Relaxed structures from a DFT study of an ordered monolayer of the phosphonic acid C7H9O3P (R-PO(OH)2 → RPO3H* + H*, R = benzyl, H* on a surface anion) on bare rutile SnO2(110)

They can include metastable forms, forms that only their symmetry keeps from distorting, and reference structures, such as a clean host or a free molecule. Many lattices were held, and may come from another functional. Learned potentials proposed many of the starting structures, and made any amorphous part.

A slab (14 C, 18 H, 38 O, 2 P and 16 Sn atoms), relaxed in rev-vdW-DF2 with the first 24 atoms held:
88
Lattice="5.2423 3.6658 0 -3.8451 5.4987 0 0 0 42" pbc="T T F"
O 0.697 4.582 1
O 3.318 6.415 1
Sn -0.614 3.666 2.164
Sn 2.007 5.498 2.164
O 0.594 1.937 2.285
O 3.216 3.77 2.285
O -1.823 5.394 2.286
O 0.799 7.226 2.286
Sn 2.619 1.833 2.57
Sn 5.24 3.666 2.57
O 0.697 4.582 3.616
O 3.318 6.415 3.616
O 2.619 1.833 4.556
O 5.24 3.666 4.556
Sn 0.696 4.582 5.634
Sn 3.317 6.415 5.634
O 0.139 2.589 5.745
O 2.76 4.421 5.745
O -1.367 4.743 5.744
O 1.254 6.576 5.744
Sn 1.308 0.917 5.898
Sn 3.93 2.749 5.898
O 2.619 1.833 7.166
O 5.24 3.666 7.166
O 0.702 4.585 7.782
O 3.313 6.413 7.782
Sn -0.608 3.659 9.1
Sn 2.013 5.493 9.124
O 0.569 1.974 9.191
O 3.191 3.808 9.198
O -1.787 5.345 9.206
O 0.833 7.177 9.207
Sn -1.222 7.326 9.242
Sn 1.4 9.158 9.241
O -1.902 2.745 10.464
O 0.697 4.557 10.462
O 0.001 0.016 11.307
O 2.604 1.845 11.306
O 1.235 6.595 12.44
O 2.763 4.423 12.499
Sn 0.698 4.594 12.55
Sn 3.926 2.764 12.618
O -1.355 4.733 12.607
Sn -2.531 6.416 12.603
Sn 3.304 6.424 12.554
O 0.128 2.605 12.685
O -3.801 5.46 13.945
O -1.184 7.272 13.944
O 0.913 4.758 14.623
O 3.025 6.321 14.602
H 0.071 0.439 14.841
H 2.228 1.929 14.846
P 2.065 5.448 15.471
O 1.001 1.378 15.89
H 0.142 3.801 15.962
H 1.179 7.581 16.079
O 2.811 4.364 16.228
H 0.097 6.246 16.523
C 1.142 6.595 16.57
O -0.095 3.463 16.871
P 0.496 2.016 17.178
H 3.789 4.682 17.216
H -2.329 4.686 17.644
O -0.642 1.218 17.876
H 2.589 2.786 17.856
C 1.591 6.696 18.006
C 1.868 2.107 18.341
H -1.524 6.598 18.276
C -2.752 4.027 18.406
H 0.378 5.038 18.674
C 1.066 5.832 18.976
C -2.404 4.178 19.749
C 1.718 2.469 19.804
H 3.778 3.128 19.875
H -0.352 1.89 20.071
H -1.715 4.97 20.055
C 1.407 5.982 20.321
C 2.867 2.95 20.455
C 0.553 2.262 20.553
C 2.289 6.994 20.711
H 0.976 5.31 21.066
C 2.862 3.193 21.828
H 2.546 7.122 21.766
C 0.546 2.527 21.928
H 3.773 3.553 22.314
H -0.373 2.368 22.497
C 1.699 2.981 22.572
H 1.688 3.173 23.648

A slab (14 C, 18 H, 38 O, 2 P and 16 Sn atoms), relaxed in rev-vdW-DF2 with the first 24 atoms held:
88
Lattice="5.2423 3.6658 0 -3.8451 5.4987 0 0 0 42" pbc="T T F"
O 0.697 4.582 1
O 3.318 6.415 1
Sn -0.614 3.666 2.164
Sn 2.007 5.498 2.164
O 0.594 1.937 2.285
O 3.216 3.77 2.285
O -1.823 5.394 2.286
O 0.799 7.226 2.286
Sn 2.619 1.833 2.57
Sn 5.24 3.666 2.57
O 0.697 4.582 3.616
O 3.318 6.415 3.616
O 2.619 1.833 4.556
O 5.24 3.666 4.556
Sn 0.696 4.582 5.634
Sn 3.317 6.415 5.634
O 0.139 2.589 5.745
O 2.76 4.421 5.745
O -1.367 4.743 5.744
O 1.254 6.576 5.744
Sn 1.308 0.917 5.898
Sn 3.93 2.749 5.898
O 2.619 1.833 7.166
O 5.24 3.666 7.166
O 0.71 4.581 7.776
O 3.31 6.409 7.775
Sn -0.613 3.662 9.085
Sn 2.011 5.497 9.124
Sn 2.615 1.832 9.247
O 0.562 1.978 9.183
O 3.192 3.813 9.215
O -1.783 5.351 9.171
Sn -3.837 5.492 9.244
O 0.826 7.178 9.205
O 0.681 4.562 10.448
O -1.914 2.775 10.456
O 2.592 1.828 11.313
O -3.779 5.486 11.297
O 2.787 4.42 12.411
Sn 0.72 4.546 12.522
O 1.236 6.557 12.468
O 0.125 2.577 12.648
Sn 3.304 6.405 12.551
Sn 0.11 8.262 12.575
O -1.338 4.713 12.679
Sn -2.511 6.406 12.665
O 1.399 9.159 13.921
O 2.673 1.883 13.972
O 1.033 4.544 14.567
O 2.941 6.29 14.648
H -0.601 6.962 14.7
H 0.002 0.316 14.959
H -1.9 3.961 15.426
P 1.687 5.668 15.409
O 0.69 6.769 15.784
O -1.524 4.752 15.937
O 0.273 0.789 16.23
H 2.997 4.036 16.493
H 0.551 2.971 16.936
C 2.453 4.918 16.876
P -2.382 5.644 16.912
H -0.458 6.68 16.856
H 3.232 5.631 17.188
O -1.302 6.66 17.442
C 0.672 3.462 17.903
H 1.568 7.623 17.857
C 1.565 4.532 18.032
C -2.885 4.596 18.283
H -1.99 3.972 18.449
H -0.652 2.099 18.92
C -0.023 2.988 19.014
C 1.698 5.148 19.285
H 2.406 5.965 19.423
H -0.114 8.104 19.413
C -3.326 5.164 19.606
H -1.397 6.005 20.091
C 0.612 8.602 20.064
C 0.107 3.613 20.259
C 0.961 4.707 20.386
C -2.409 5.809 20.449
H -0.453 3.241 21.12
H 1.074 5.215 21.348
C 4.085 3.492 21.355
H 3.064 3.308 21.695
C -2.78 6.187 21.739
C -0.232 0.44 22.2
H -2.051 6.678 22.389
H 4.723 4.393 23.214

A slab (14 C, 18 H, 38 O, 2 P and 16 Sn atoms), relaxed in rev-vdW-DF2 with the first 24 atoms held:
88
Lattice="-6.4663 3.6658 0 -5.2423 -3.6658 0 0 0 42" pbc="T T F"
O -7.167 -0.917 1
O -4.546 0.916 1
Sn -5.856 0 2.164
Sn -3.235 1.833 2.164
O -4.648 -1.729 2.285
O -9.686 -0.105 2.286
O -2.027 0.104 2.285
O -7.065 1.728 2.286
Sn -2.623 -1.833 2.57
Sn -0.002 0 2.57
O -7.167 -0.917 3.616
O -4.546 0.916 3.616
O -2.624 -1.833 4.556
O -0.003 0 4.556
Sn -7.167 -0.917 5.634
Sn -4.546 0.916 5.634
O -5.103 -1.077 5.745
O -9.231 -0.756 5.744
O -2.482 0.756 5.745
O -6.61 1.077 5.744
Sn -3.934 -2.749 5.898
Sn -1.313 -0.916 5.898
O -2.623 -1.833 7.166
O -0.002 0 7.166
O -7.179 -0.91 7.78
O -4.549 0.931 7.784
Sn -8.486 -1.814 9.126
Sn -5.869 0.011 9.096
Sn -5.258 -3.654 9.243
Sn -2.632 -1.815 9.244
O -4.687 -1.675 9.2
O -9.666 -0.133 9.216
O -2.069 0.166 9.182
O -7.046 1.698 9.201
O -7.158 -0.895 10.468
O -4.566 0.912 10.455
O -2.637 -1.777 11.31
O -0.039 0.007 11.306
O -9.251 -0.719 12.415
O -2.484 0.787 12.506
Sn -4.562 0.955 12.526
Sn -3.96 -2.724 12.568
Sn -7.204 -0.878 12.571
O -6.63 1.102 12.648
O -5.142 -1.035 12.654
Sn -1.339 -0.881 12.661
O -11.663 -0.021 13.948
O -9.1 1.776 13.95
O -4.326 1.106 14.55
O -7.475 -0.988 14.67
H -5.274 -3.167 14.815
H -3.114 -1.623 14.795
P -3.182 1.676 15.451
O -4.442 -2.121 15.826
H -6.322 -0.425 15.975
H -9.588 -0.078 16.149
O -2.332 0.567 16.056
H -5.123 2.084 16.64
C -9.406 -1.038 16.657
O -5.851 -0.287 16.845
P -4.779 -1.43 17.134
H -2.992 -0.166 17.082
H -7.777 0.934 17.695
O -3.548 -0.735 17.792
H -6.332 -2.991 17.894
C -9.008 -0.799 18.091
C -5.408 -2.599 18.345
H -11.137 0.243 18.305
C -8.209 0.292 18.465
H -5.028 1.276 18.83
C -4.37 2.104 19.106
C -5.634 -2.257 19.802
C -7.994 0.59 19.81
H -1.89 -0.138 19.949
H -4.185 -0.664 19.998
H -7.36 1.438 20.083
C -4.912 -1.291 20.515
C -9.429 -1.24 20.45
C -1.307 0.606 20.499
C -8.611 -0.166 20.808
H -4.693 1.838 21.221
C -5.102 -1.141 21.891
H -8.462 0.086 21.86
C -1.474 0.737 21.877
H -4.539 -0.375 22.431
H -2.178 0.085 22.4
C -5.993 -1.964 22.581
H -6.127 -1.851 23.659

A slab (14 C, 18 H, 54 O, 2 P and 24 Sn atoms), relaxed in rev-vdW-DF2 with the first 36 atoms held:
112
Lattice="7.8635 5.4987 0 -3.8451 5.4987 0 0 0 42" pbc="T T F"
O 0.697 4.582 1
O 3.318 6.415 1
O 5.939 8.248 1
Sn -0.614 3.666 2.164
Sn 2.007 5.498 2.164
Sn 4.628 7.331 2.164
O 0.594 1.937 2.285
O 3.216 3.77 2.285
O -1.823 5.394 2.286
O 5.837 5.603 2.285
O 0.799 7.226 2.286
O 3.42 9.059 2.286
Sn 2.619 1.833 2.57
Sn 5.24 3.666 2.57
Sn 7.861 5.499 2.57
O 0.697 4.582 3.616
O 3.318 6.415 3.616
O 5.939 8.248 3.616
O 2.619 1.833 4.556
O 5.24 3.666 4.556
O 7.861 5.499 4.556
Sn 0.696 4.582 5.634
Sn 3.317 6.415 5.634
Sn 5.939 8.248 5.634
O 0.139 2.589 5.745
O 2.76 4.421 5.745
O -1.367 4.743 5.744
O 5.381 6.254 5.745
O 1.254 6.576 5.744
O 3.875 8.409 5.744
Sn 1.308 0.917 5.898
Sn 3.929 2.749 5.898
Sn 6.551 4.582 5.898
O 2.619 1.833 7.166
O 5.24 3.666 7.166
O 7.861 5.499 7.166
O 0.704 4.579 7.776
O 3.322 6.408 7.773
O 5.942 8.24 7.771
Sn -0.605 3.666 9.095
Sn 2.007 5.492 9.111
Sn 4.629 7.327 9.1
O 0.567 1.98 9.187
O 3.184 3.809 9.186
O -1.785 5.345 9.166
O 5.814 5.643 9.222
O 0.832 7.176 9.173
O 3.452 9.017 9.203
Sn 1.393 9.157 9.243
Sn -3.835 5.498 9.252
Sn -1.223 7.326 9.253
O -1.918 2.77 10.43
O 3.306 6.414 10.441
O 0.692 4.578 10.477
O -3.775 5.505 11.321
O -1.212 7.301 11.301
O 1.372 9.122 11.3
O 5.401 6.244 12.403
Sn 3.338 6.395 12.525
Sn 5.938 8.23 12.495
O 3.872 8.399 12.453
Sn 2.711 10.078 12.541
O 0.124 2.563 12.597
O 2.788 4.42 12.553
Sn 0.73 4.542 12.577
O 1.283 6.54 12.644
O -1.341 4.706 12.675
Sn -2.49 6.417 12.695
Sn 0.085 8.215 12.656
O 2.62 1.88 13.965
O 5.275 3.714 13.952
O 7.788 5.505 13.977
O 3.618 6.483 14.585
O 5.655 8.123 14.574
O 0.838 4.436 14.668
H 1.98 8.841 14.717
H 4.109 10.396 14.75
H -0.514 7 15.071
H -1.611 3.806 15.381
P 4.348 7.62 15.356
O 3.446 8.808 15.659
O -1.373 4.644 15.922
P 0.14 5.089 15.868
O 0.133 6.641 15.87
H 5.95 6.239 16.349
H 1.605 2.071 16.545
C 5.173 6.883 16.793
H 5.2 4.204 17.204
H 2.053 4.604 17.153
H 5.702 7.727 17.274
C 0.955 2.071 17.424
C 0.974 4.605 17.384
H -2.94 5.419 17.567
C 4.389 6.114 17.818
C 4.56 4.725 17.923
C 0.565 0.861 18.006
C 0.526 3.289 17.967
H 0.793 5.427 18.094
H 3.433 7.854 18.672
C 3.575 6.771 18.751
H 4.089 2.928 19.021
C 3.95 4.011 18.958
C -0.258 0.857 19.135
C -0.317 3.274 19.087
H -0.665 4.222 19.511
H 7.296 5.409 19.586
C -0.703 2.066 19.672
C 2.97 6.057 19.787
C 3.162 4.677 19.899
H -1.36 2.07 20.546
H 2.349 6.584 20.517
H 2.686 4.12 20.71

A slab (14 C, 18 H, 54 O, 2 P and 24 Sn atoms), relaxed in rev-vdW-DF2 with the first 36 atoms held:
112
Lattice="-9.0874 1.8329 0 1.2239 -7.3316 0 0 0 42" pbc="T T F"
O -0.701 -4.583 1
O -7.167 -0.917 1
O -4.546 0.916 1
Sn -2.011 -5.499 2.164
Sn 0.61 -3.666 2.164
Sn -5.856 0 2.164
O -5.841 -5.604 2.286
O -3.22 -3.771 2.286
O -7.269 -3.562 2.285
O -0.599 -1.938 2.286
O -4.648 -1.729 2.285
O -2.027 0.104 2.285
Sn -5.245 -3.666 2.57
Sn -2.623 -1.833 2.57
Sn -0.002 0 2.57
O -0.701 -4.583 3.616
O -7.167 -0.917 3.616
O -4.546 0.916 3.616
O -5.245 -3.666 4.556
O -2.624 -1.833 4.556
O -0.003 0 4.556
Sn -0.701 -4.582 5.634
Sn -7.167 -0.917 5.634
Sn -4.546 0.916 5.634
O -1.258 -6.576 5.745
O -2.765 -4.422 5.744
O -7.725 -2.91 5.745
O -0.144 -2.589 5.744
O -5.103 -1.077 5.745
O -6.61 1.077 5.744
Sn -6.555 -4.582 5.898
Sn -3.934 -2.749 5.898
Sn -1.313 -0.916 5.898
O -5.245 -3.666 7.166
O -2.623 -1.833 7.166
O -0.002 0 7.166
O -0.699 -4.579 7.775
O -7.164 -0.927 7.778
O -4.538 0.905 7.772
Sn -2.007 -5.499 9.104
Sn -8.474 -1.833 9.113
Sn -5.86 -0.007 9.098
O -5.806 -5.651 9.167
O -3.19 -3.816 9.198
O -7.296 -3.517 9.191
O -0.566 -1.984 9.177
Sn -2.618 -1.834 9.239
O -4.679 -1.692 9.219
O -2.056 0.148 9.19
Sn -9.085 1.831 9.246
Sn -5.246 -3.675 9.255
O -3.347 -6.405 10.433
O -0.688 -4.58 10.452
O -7.172 -0.903 10.475
O -5.273 -3.694 11.328
O -2.597 -1.842 11.295
O -9.035 1.784 11.289
O -1.259 -6.613 12.404
Sn -0.675 -4.632 12.541
O -2.746 -4.42 12.472
Sn -4.524 0.913 12.501
O -7.705 -2.919 12.576
Sn -3.928 -2.752 12.573
O -0.132 -2.637 12.646
O -5.095 -1.07 12.561
Sn -7.156 -0.936 12.574
Sn -1.287 -0.929 12.617
Sn -6.569 -4.618 12.685
O -6.581 1.054 12.675
O 1.146 -7.291 13.936
O -5.22 -3.621 13.981
O -2.668 -1.816 13.96
O -3.105 -6.225 14.582
O -0.854 -4.881 14.601
H -4.692 -3.997 14.741
H -2.491 -2.47 14.712
O -7.089 -1.054 14.671
H 0.045 -0.698 14.982
P -2.188 -5.16 15.353
H -5.683 0.998 15.422
O -2.992 -3.894 15.605
O 0.139 -1.459 15.817
P -7.504 -0.174 15.862
O -6.552 1.087 15.946
H -2.696 0.217 16.415
H -5.181 -2.52 16.542
C -1.819 -6.153 16.828
H -7.757 -2.14 17.135
H 0.736 -6.971 17.225
H -2.809 -6.343 17.281
C -4.992 -1.933 17.445
C -7.391 -1.129 17.382
H -2.938 -2.546 17.562
C -0.859 -5.664 17.876
C 0.422 -6.231 17.966
C -3.725 -1.954 18.033
C -6.019 -1.161 18.001
H -8.123 -0.679 18.071
C -1.256 -4.732 18.844
H -2.262 -4.305 18.8
C -7.806 -4.051 19.011
H -6.809 -4.498 19.063
C -3.474 -1.215 19.191
C -5.753 -0.408 19.154
H -2.479 -1.225 19.645
H -6.551 0.2 19.593
C -4.492 -0.44 19.751
C -0.393 -4.379 19.884
C -8.211 -3.124 19.975
H -0.72 -3.656 20.636
H -4.3 0.152 20.65
H -7.538 -2.85 20.789

A slab (14 C, 18 H, 54 O, 2 P and 24 Sn atoms), relaxed in rev-vdW-DF2 with the first 36 atoms held:
112
Lattice="7.8635 5.4987 0 -3.8451 5.4987 0 0 0 42" pbc="T T F"
O 0.697 4.582 1
O 3.318 6.415 1
O 5.939 8.248 1
Sn -0.614 3.666 2.164
Sn 2.007 5.498 2.164
Sn 4.628 7.331 2.164
O 0.594 1.937 2.285
O 3.216 3.77 2.285
O -1.823 5.394 2.286
O 5.837 5.603 2.285
O 0.799 7.226 2.286
O 3.42 9.059 2.286
Sn 2.619 1.833 2.57
Sn 5.24 3.666 2.57
Sn 7.861 5.499 2.57
O 0.697 4.582 3.616
O 3.318 6.415 3.616
O 5.939 8.248 3.616
O 2.619 1.833 4.556
O 5.24 3.666 4.556
O 7.861 5.499 4.556
Sn 0.696 4.582 5.634
Sn 3.317 6.415 5.634
Sn 5.939 8.248 5.634
O 0.139 2.589 5.745
O 2.76 4.421 5.745
O -1.367 4.743 5.744
O 5.381 6.254 5.745
O 1.254 6.576 5.744
O 3.875 8.409 5.744
Sn 1.308 0.917 5.898
Sn 3.929 2.749 5.898
Sn 6.551 4.582 5.898
O 2.619 1.833 7.166
O 5.24 3.666 7.166
O 7.861 5.499 7.166
O 0.707 4.575 7.776
O 3.325 6.406 7.775
O 5.942 8.236 7.771
Sn -0.604 3.662 9.092
Sn 2.009 5.491 9.11
Sn 4.63 7.324 9.104
O 0.569 1.979 9.186
O 3.185 3.808 9.194
O -1.783 5.342 9.162
Sn -3.833 5.497 9.25
O 5.814 5.639 9.228
O 0.832 7.173 9.166
O 3.455 9.015 9.202
Sn 1.395 9.153 9.242
Sn -1.221 7.322 9.253
O -1.91 2.759 10.432
O 3.307 6.412 10.446
O 0.686 4.586 10.473
O -3.769 5.503 11.315
O -1.212 7.3 11.302
O 1.383 9.103 11.299
O 5.396 6.229 12.444
O 3.894 8.397 12.436
Sn 3.322 6.418 12.535
Sn 5.943 8.224 12.5
Sn 2.729 10.059 12.531
O 0.128 2.58 12.583
O 2.77 4.44 12.559
Sn 0.71 4.567 12.566
O 1.271 6.561 12.644
Sn 3.912 2.739 12.657
O -1.361 4.705 12.686
Sn -2.498 6.43 12.699
O 1.481 9.144 13.94
O 2.619 1.884 13.971
O 4.011 10.908 13.966
O 3.564 6.559 14.605
O 5.735 8.009 14.599
H 5.208 4.281 14.718
O 0.817 4.433 14.652
H 7.308 5.746 14.739
H -0.508 6.979 15.098
H -1.645 3.774 15.407
P 4.886 6.892 15.359
O 5.739 5.654 15.608
O -1.387 4.605 15.939
P 0.122 5.055 15.869
O 0.105 6.606 15.903
H 1.581 1.986 16.543
H 3.882 8.671 16.545
C 4.439 7.777 16.878
H 2.061 4.496 17.09
H 5.404 8.13 17.29
C 0.915 2.005 17.409
C 0.992 4.537 17.356
H -3.015 5.36 17.564
C 0.508 3.235 17.942
C 0.49 0.808 17.989
C 3.68 7.056 17.962
H 0.865 5.359 18.075
H 5.029 5.379 18.069
H 2.148 8.573 18.08
C 4.151 5.854 18.512
C 2.542 7.653 18.522
C -0.355 3.245 19.047
C -0.35 0.827 19.104
H -0.688 4.203 19.461
C -0.782 2.049 19.627
C 3.521 5.286 19.62
H 7.19 5.388 19.563
C 1.916 7.088 19.636
H 3.903 4.353 20.042
H 1.032 7.568 20.064
C 2.411 5.908 20.197
H 6.41 7.569 20.488
H 1.924 5.466 21.069

A slab (7 C, 9 H, 35 O, 1 P and 16 Sn atoms), relaxed in rev-vdW-DF2 with the first 24 atoms held:
68
Lattice="-6.4663 3.6658 0 -5.2423 -3.6658 0 0 0 42" pbc="T T F"
O -7.167 -0.917 1
O -4.546 0.916 1
Sn -5.856 0 2.164
Sn -3.235 1.833 2.164
O -4.648 -1.729 2.285
O -9.686 -0.105 2.286
O -2.027 0.104 2.285
O -7.065 1.728 2.286
Sn -2.623 -1.833 2.57
Sn -0.002 0 2.57
O -7.167 -0.917 3.616
O -4.546 0.916 3.616
O -2.624 -1.833 4.556
O -0.003 0 4.556
Sn -7.167 -0.917 5.634
Sn -4.546 0.916 5.634
O -5.103 -1.077 5.745
O -9.231 -0.756 5.744
O -2.482 0.756 5.745
O -6.61 1.077 5.744
Sn -3.934 -2.749 5.898
Sn -1.313 -0.916 5.898
O -2.623 -1.833 7.166
O -0.002 0 7.166
O -7.166 -0.912 7.781
O -4.551 0.915 7.782
Sn -5.856 -0.001 9.129
Sn -3.237 1.835 9.104
Sn -2.62 -1.829 9.243
O -4.678 -1.685 9.197
O -9.658 -0.144 9.21
Sn -0.006 -0.001 9.242
O -2.058 0.149 9.184
O -7.032 1.683 9.184
O -7.178 -0.928 10.466
O -4.529 0.922 10.464
O -2.613 -1.81 11.302
O -0.029 -0.004 11.301
O -5.105 -1.076 12.464
O -6.627 1.109 12.467
Sn -7.169 -0.888 12.563
O -9.221 -0.767 12.595
Sn -10.399 0.908 12.562
Sn -4.563 0.928 12.558
Sn -1.328 -0.894 12.657
O -2.495 0.784 12.683
O -9.083 1.761 13.947
O -6.406 3.626 13.954
O -6.938 -0.708 14.632
O -4.78 0.76 14.621
H -5.279 -3.036 14.72
H -3.213 -1.577 14.706
P -5.562 -0.406 15.313
O -4.702 -1.671 15.427
H -8.559 0.653 16.677
C -5.9 0.133 17.01
C -8 1.521 17.042
H -3.281 -0.923 17.201
C -6.615 1.435 17.216
C -2.202 -0.958 17.337
H -6.463 -0.703 17.456
H -4.916 0.16 17.503
C -5.911 2.564 17.655
C -1.5 0.155 17.8
H -4.827 2.502 17.786
C -5.356 -3.58 17.949
H -2.041 1.071 18.052
H -4.792 -2.714 18.301

A slab (7 C, 9 H, 35 O, 1 P and 16 Sn atoms), relaxed in rev-vdW-DF2 with the first 24 atoms held:
68
Lattice="5.2423 3.6658 0 -3.8451 5.4987 0 0 0 42" pbc="T T F"
O 0.697 4.582 1
O 3.318 6.415 1
Sn -0.614 3.666 2.164
Sn 2.007 5.498 2.164
O 0.594 1.937 2.285
O 3.216 3.77 2.285
O -1.823 5.394 2.286
O 0.799 7.226 2.286
Sn 2.619 1.833 2.57
Sn 5.24 3.666 2.57
O 0.697 4.582 3.616
O 3.318 6.415 3.616
O 2.619 1.833 4.556
O 5.24 3.666 4.556
Sn 0.696 4.582 5.634
Sn 3.317 6.415 5.634
O 0.139 2.589 5.745
O 2.76 4.421 5.745
O -1.367 4.743 5.744
O 1.254 6.576 5.744
Sn 1.308 0.917 5.898
Sn 3.93 2.749 5.898
O 2.619 1.833 7.166
O 5.24 3.666 7.166
O -1.916 2.76 7.777
O 0.684 4.576 7.777
Sn -0.614 3.666 9.133
Sn 2.007 5.498 9.084
Sn 2.624 1.84 9.244
O 0.565 1.977 9.217
Sn 5.235 3.66 9.246
O 3.186 3.817 9.161
O -1.793 5.354 9.225
O 0.83 7.181 9.171
O 0.726 4.591 10.455
O 3.294 6.399 10.454
O 2.657 1.881 11.304
O 5.193 3.634 11.31
O 0.138 2.577 12.41
O -1.365 4.755 12.423
Sn 1.308 0.924 12.526
Sn -1.916 2.747 12.542
Sn 0.705 4.559 12.546
O 2.769 4.419 12.677
O 1.263 6.551 12.654
Sn 0.095 8.23 12.699
O 0.031 0.069 13.971
O 2.551 1.821 13.964
O -1.735 2.971 14.582
O 0.468 4.378 14.589
H -3.229 5.235 14.728
H -1.196 6.626 14.718
P -0.876 4.055 15.322
O -1.694 5.333 15.559
H -0.27 2.171 16.602
H 2.062 2.18 16.94
C -0.431 3.227 16.873
C 1.993 3.105 17.52
H -1.34 3.266 17.496
C 0.769 3.785 17.586
H 4.057 3.041 18.146
C 3.111 3.587 18.202
C 0.687 4.968 18.334
H -0.262 5.509 18.387
C 3.018 4.757 18.96
C 1.805 5.449 19.019
H 3.889 5.129 19.506
H 1.725 6.362 19.613

A slab (7 C, 9 H, 35 O, 1 P and 16 Sn atoms), relaxed in rev-vdW-DF2 with the first 24 atoms held:
68
Lattice="-6.4663 3.6658 0 -5.2423 -3.6658 0 0 0 42" pbc="T T F"
O -7.167 -0.917 1
O -4.546 0.916 1
Sn -5.856 0 2.164
Sn -3.235 1.833 2.164
O -4.648 -1.729 2.285
O -9.686 -0.105 2.286
O -2.027 0.104 2.285
O -7.065 1.728 2.286
Sn -2.623 -1.833 2.57
Sn -0.002 0 2.57
O -7.167 -0.917 3.616
O -4.546 0.916 3.616
O -2.624 -1.833 4.556
O -0.003 0 4.556
Sn -7.167 -0.917 5.634
Sn -4.546 0.916 5.634
O -5.103 -1.077 5.745
O -9.231 -0.756 5.744
O -2.482 0.756 5.745
O -6.61 1.077 5.744
Sn -3.934 -2.749 5.898
Sn -1.313 -0.916 5.898
O -2.623 -1.833 7.166
O -0.002 0 7.166
O -7.163 -0.916 7.78
O -4.547 0.912 7.779
Sn -5.854 -0.002 9.123
Sn -3.236 1.833 9.101
O -4.676 -1.687 9.204
O -9.657 -0.146 9.204
O -2.056 0.148 9.196
O -7.032 1.681 9.177
Sn -9.085 1.834 9.244
Sn -6.47 3.662 9.246
O -7.18 -0.922 10.459
O -4.538 0.931 10.459
O -9.061 1.835 11.305
O -6.479 3.643 11.31
O -5.089 -1.087 12.432
Sn -7.157 -0.909 12.549
O -6.63 1.1 12.493
O -9.214 -0.776 12.611
O -2.496 0.766 12.639
Sn -10.383 0.901 12.567
Sn -4.562 0.918 12.552
Sn -1.325 -0.9 12.663
O -11.655 -0.007 13.972
O -9.089 1.773 13.974
O -6.888 -0.827 14.592
O -4.789 0.743 14.601
H -5.295 -3.002 14.727
H -3.226 -1.57 14.736
P -5.567 -0.405 15.328
O -4.661 -1.624 15.558
H -7.086 0.861 16.606
H -5.912 2.989 16.683
C -6.18 0.298 16.885
C -5.219 2.56 17.412
H -6.509 -0.564 17.488
C -5.211 1.175 17.628
H -9.63 0.808 17.935
C -9.6 -0.269 18.119
C -4.303 0.638 18.551
H -4.286 -0.442 18.724
C -8.71 -0.81 19.052
C -3.437 1.474 19.259
H -8.041 -0.156 19.617
H -2.741 1.045 19.984
